free-standing ZrO2 slab (parent phase: polar orthorhombic Pca21, orientation: (001), cation layers: 6), polar axis c, with 1 × (O added as a peroxide) on each face per 27 Å² cell, faces named by its polarization as cut / r²SCAN+rVV10 (remark: not checked against measurements; the film left that phase as it relaxed, and what it became depends on the search; the k-mesh can miss a band edge) / ionization energy (IE) of the surface toward which the polarization points 6.74 eV / ionization energy (IE) at the face with negative polarization charge 6.86 eV / electron affinity E_vac − EC on the side with positive bound polarization charge 3.21 eV / P− surface electron affinity 3.33 eV / calculated band gap (counting any surface states) 3.53 eV
a free-standing (100) film of 6 cation layers cut from antipolar orthorhombic (Pbca) HfO2, indexed on a 10.0 × 5.2 × 5.0 Å cell, in-plane lattice relaxed, with areas as cut, bare / one-shot HSE06 on r²SCAN+rVV10 orbitals and geometries (remark: this method missed its lab check; the k-mesh can miss a band edge) / ionisation potential from the bulk valence band maximum averaged over the two faces 8.83 eV
vacuum-separated Hf0.5Zr0.5O2 (111) slab containing 5 cation planes and constructed from the nonpolar orthorhombic structure (space group Pbcn), indices in the a, b, c = 4.9, 5.7, 5.2 Å setting, Hf/Zr alternating plane by plane, adsorbate-free / one-shot HSE06 on r²SCAN+rVV10 orbitals and geometries (remark: not checked against measurements; it may have no barrier to the lower form; only metastable; the k-mesh can miss a band edge) / higher of the two faces' vacuum levels minus the valence band edge energy 7.78 eV / surface ionization potential on the side where the vacuum level lies lower 7.63 eV / electron affinity referenced to the higher of the slab's two vacuum levels 2.33 eV / electron affinity χ at the face with the lower vacuum level 2.17 eV / calculated band gap (counting any surface states) 5.46 eV